crystal & space group & system & theory & remark & result \\
\hline
pristine β-Si3N4(0001) & - & N atom (bonded to 2 C and Ta, and to Si of the surface; one of 2 alike) of intact adsorbed Ta(NtBu)(NEt2)3, surface concentration Γ = 0.67 nm⁻² & HSE06 ΔSCF on r2SCAN+rVV10 geometries & not checked against measurements; the surface is metastable, as it has a lower form & N 1s XPS binding-energy shift relative to the N with 2 C neighbours and one Ta neighbour in gas-phase Ta(NtBu)(NEt2)3 2.08 eV \\
Si3N4 on Si(001) & - & N atom (bonded to 3 Si at 1.74 to 1.78 Å; 4.3 Å from the defect's centre; 4.5 Å into the amorphous Si3N4 from the interface) at an N vacancy (charge +1; 1.6 Å into the amorphous Si3N4 from the interface) in a stack & HSE06 ΔSCF & atoms' shifts narrowly missed their lab check; one small model of the interface & N 1s chemical shift from the average binding energy in the bulk-like region of the amorphous Si3N4 in the absence of the defect 0.37 eV \\
bare C54-phase TiSi2(001) & - & N atom (in C9H17N2Zr; bonded to 2 C and Zr, and to Ti of the surface) of reacted ZrCp(NMe2)3 (split into C9H17N2Zr (on Si and Ti) and C2H6N (on Ti)), surface concentration Γ = 0.64 nm⁻² & PBEsol ΔSCF on r2SCAN+rVV10 geometries & not checked against measurements; the thin slab distorts; the surface is metastable, as it has a lower form; other products may be lower & core-level N 1s binding-energy shift (relative to N bonded to 2 C and Zr in gaseous ZrCp(NMe2)3, a mean over 3 such atoms, after adding the adsorbate-free surface's work function) -0.61 eV \\
Al2SiO5 on (0001)-oriented GaN & - & N atom (bonded to 3 Ga at 1.93 to 1.95 Å and 1 Ge at 2.03 Å; bonded to the added Ge; 1.6 Å into the GaN from the interface at the Ga face (0001) of GaN) at a Ga dangling bond (backed by three N) with Ge in place of the Ga (charge 0; 0.6 Å into the GaN from the interface at the Ga face (0001) of GaN) in a stack & r2SCAN ΔSCF on HSE06 geometries & atoms' shifts narrowly missed their lab check; one small model of the interface & E_B(N 1s, with defect) − E_B(N 1s, same atom without defect) 0.00 eV \\
hydroxylated monoclinic ZrO2(-111), with 4.5 bridging OH per nm² & - & N atom (bonded to 3 H, and to Zr of the surface; donating an H bond to O) of intact adsorbed NH3, coverage 0.75 per nm² & PBEsol ΔSCF on r2SCAN+rVV10 geometries & not checked against measurements; a bond of the surface opens & XPS chemical shift of N 1s vs. N bonded to 3 H in NH3(g) -1.22 eV \\
Si(100)-(2×1), with one OH and one H on each dimer, and every OH on the same side of the row & - & N atom (in C16H41HfN4; bonded to H, 2 C and Hf) of reacted Hf(NEt2)4 (turned into C16H41HfN4 (with H from the slab, on O)), coverage 0.42 per nm² & PBEsol ΔSCF on r2SCAN+rVV10 geometries & not checked against measurements; the surface is metastable, as it has a lower form; other products may be lower & N 1s core-level shift (CLS) vs. N bonded to 2 C and Hf in gas-phase TDEAH 1.42 eV \\
h-BN & P63/mmc & C on B's site, at the measured lattice, charge -1, atom: N with 2 B at 1.43 Å and 1 C at 1.49 Å, 1.5 Å from the defect & HSE06 ΔSCF on r2SCAN geometries & such values missed their lab check & N 1s binding energy shift with respect to the pristine bulk -1.16 eV \\
zircon-type HfSiO4 & - & complex of an oxygen-site vacancy and a nitrogen atom occupying an oxygen lattice site (V_O–N_O), charge +3, atom: N with 1 O at 1.57 Å, 1 Si at 1.81 Å and 2 Hf at 2.24 to 2.34 Å, part of the defect & r2SCAN ΔSCF & such values missed their lab check & N 1s core-level binding energy shift relative to substitutional N on the O site in charge state -1 5.38 eV; N 1s BE shift due to initial-state effects, relative to the N-on-O defect at q = -1 5.24 eV; final-state screening term in ΔE_B(N 1s) relative to N_O(q = -1) 0.14 eV \\
hydroxylated (0001) slab of hexagonal La2O3 (OH coverage: 10.0 nm⁻²) & - & N atom (in C7H11NZr; bonded to 2 C and Zr; accepting an H bond from O) of the adsorbed product of the step O-H* + O-Zr(C5H5)(NMe2)2* → (O)2Zr(C5H5)(NMe2)* + HNMe2 (earlier: ZrCp(NMe2)3 binds at O-H and loses NMe2 as HNMe2), surface concentration Γ = 0.83 nm⁻² & PBEsol ΔSCF on r2SCAN+rVV10 geometries & not checked against measurements; one of several forms of this termination; the surface is metastable, as it has a lower form; the product may have lower forms; a little less sure, as it converged slowly & N 1s CLS relative to gas-phase ZrCp(NMe2)3 reference (N bonded to 2 C and Zr, mean over 3 atoms) -1.86 eV \\
Al2O3 on (0001)-oriented GaN & - & N atom (bonded to 4 Ga at 1.88 to 2.10 Å; 2.5 Å from the defect's centre; 3.6 Å into the GaN from the interface at the Ga face (0001) of GaN) at a Ga vacancy (charge -3; 6.1 Å into the GaN from the interface at the Ga face (0001) of GaN) in a stack & PBEsol ΔSCF on HSE06 geometries & atoms' shifts narrowly missed their lab check; one small model of the interface; the glass has partly ordered; not converged with the cell's size & E_B(N 1s, with defect) − E_B(N 1s, same atom without defect) -1.55 eV; initial-state component of the N 1s CLS vs. the same atom in the defect-free cell -1.65 eV \\
hydroxylated monoclinic HfO2(-111), with 2.3 terminal OH and 2.3 bridging OH per nm² & - & N atom (bonded to 2 C and Si, and to Hf of the surface; one of 2 alike) of intact adsorbed SiH2(NEt2)2, coverage 0.57 per nm² & HSE06 ΔSCF on r2SCAN+rVV10 geometries & not checked against measurements & ΔBE(N 1s) relative to N bonded to 2 C and Si in vapor-phase SiH2(NEt2)2 -0.68 eV \\
Ga1 N1 & - & complex of the fluorine interstitial and an indium atom occupying a gallium lattice site (F_i–In_Ga), charge -1, atom: N with 3 Ga at 1.87 to 1.99 Å, 1 In at 2.13 Å and 1 F at 2.33 Å, 2.1 Å from the defect & r2SCAN ΔSCF & such values missed their lab check & N 1s binding energy shift with respect to the pristine bulk -0.96 eV; N 1s initial-state CLS vs. defect-free bulk -0.90 eV; core-hole screening component of the nitrogen 1s XPS chemical shift vs. the defect-free crystal -0.06 eV \\
α-cristobalite SiO2(101) with 4.9 Q³ silanols/nm² & - & N atom (in C8H19HfN2O2; bonded to 2 C and Hf; one of 2 alike) of the adsorbed product of the step O-Hf(NEtMe)3* + AcOH → O-Hf(NEtMe)2(OAc)* + HNEtMe (earlier: Hf(NEtMe)4 binds at O-H and loses NEtMe as HNEtMe), surface concentration Γ = 0.61 nm⁻² & PBEsol ΔSCF on r2SCAN+rVV10 geometries & not checked against measurements; the product may have lower forms & N 1s core-level shift relative to N bonded to 2 C and one Hf in gas-phase Hf(NEtMe)4 -0.07 eV \\
Si3N4/GaN (polar faces) & - & N atom (bonded to 2 Si at 1.73 to 1.74 Å and 1 Ga at 1.88 Å; 2.9 Å from the defect's centre; 1.1 Å into the amorphous Si3N4 from the interface at the Ga face (0001) of GaN) at an N dangling bond (backed by two Si and one Ga) (charge -1; 1.3 Å into the amorphous Si3N4 from the interface at the Ga face (0001) of GaN) in a stack & r2SCAN ΔSCF on HSE06 geometries & atoms' shifts narrowly missed their lab check; one small model of the interface; includes this model's interface dipole & N 1s binding energy minus its average over interior sites of the GaN without the defect -1.00 eV \\
Ir(111) with one fcc-bound O atom per four top-layer Ir atoms (2×2 periodicity) & - & N atom (bonded to 2 H and C, and to Ir of the surface; donating 2 H bonds to O) of intact adsorbed MeNH2, surface concentration Γ = 0.98 nm⁻² & PBEsol ΔSCF on r2SCAN+rVV10 geometries & not checked against measurements & core-level N 1s binding-energy shift (relative to N bonded to 2 H and C in gaseous MeNH2, after adding the adsorbate-free surface's work function) 0.50 eV \\
a-Al2O3 functionalized with OH at 7.2 groups/nm² & - & N atom (in C10H31N5Ta; bonded to 2 C and Ta; one of 4 alike) of reacted Ta(NMe2)5 (turned into C10H31N5Ta (with H from the slab, on O)), surface concentration Γ = 0.45 nm⁻² & HSE06 ΔSCF on r2SCAN+rVV10 geometries & not checked against measurements; one small patch, and a learned potential made the glass; the surface is metastable, as it has a lower form; other products may be lower & shift of the N 1s binding energy relative to N bonded to 2 C and Ta in gaseous Ta(NMe2)5, mean over 5 alike atoms 0.01 eV \\
clean Cu(111) & - & N atom (in C8H24N4Ta; bonded to 2 C and Ta; one of 4 alike) of the adsorbed product of the step Ta(NMe2)5 → Ta(NMe2)4* + NMe2*, surface concentration Γ = 1.14 nm⁻² & PBEsol ΔSCF on r2SCAN+rVV10 geometries & not checked against measurements; the product may have lower forms; the hole is probably overscreened in this small cell & core-level N 1s binding-energy shift (relative to N bonded to 2 C and Ta in gaseous Ta(NMe2)5, a mean over 5 such atoms, after adding the adsorbate-free surface's work function) 0.96 eV \\